First-principles data

When ScAlN$_{2}$ (space group No. 166) (+1.6% (0001) biaxial strain) is calculated with PET-OMAD-S+D3(BJ) (machine-learned potential), the energy relative to the unstrained structure is 8.115 meV per atom and the half-trace of the in-plane stress tensor (compression negative) is 8.331 GPa. When L12 LuAl3 (space group Pm-3m) is calculated with PET-OMat-S (machine-learned potential) (remark: without LO-TO splitting), the highest Γ-point phonon frequency is 272 cm^-1. When Ir$_{2}$B (space group No. 225) is calculated with MACE-MPA-0 (machine-learned potential), the ΔE$_{f}$ is -0.02 eV atom⁻¹. We ran PET-OMat-S (machine-learned potential) on rhombohedral Al4C3 (space group R-3m) (-2.4% biaxial strain in the (0001) plane, other dimensions held) and found that its minimum optical phonon frequency ω$_{min}$ at the Γ point (imaginary modes negative) is 158.2 cm^-1.